Simulation summary

Cu3S3Y (space group R-3)
functional: MPB, on r2SCAN with the gap of HSE06
minimum waveguide pitch (two guides, λ = 1310 nm): 1111 nm

Al2AuCuTe4 (space group I-42m), element: Cu
functional: r2SCAN+rVV10, harmonic
lowest zone-centre optical mode frequency calculated with r2SCAN (negative if imaginary): 36 cm-1
r2SCAN frequency of the highest-lying Γ phonon before the LO-TO correction: 340 cm-1
DFT (r2SCAN) frequency of the lowest-lying period-doubling lattice mode (imaginary taken as negative): 22 cm-1
wavenumber of the largest imaginary mode at the r²SCAN level (written as negative, 0 if absent): 0 cm-1
highest frequency in the r²SCAN phonon dispersion: 354 cm-1
first moment of the normalized r2SCAN phonon density of states: 150 cm-1

Cs7Li4O16Ta4Tl (space group P1)
functional: r2SCANh
average volume per atom: 20.2 Å3/atom

ScHf2ZrC4 (space group R-3m)
functional: r²SCAN
K0: 215 GPa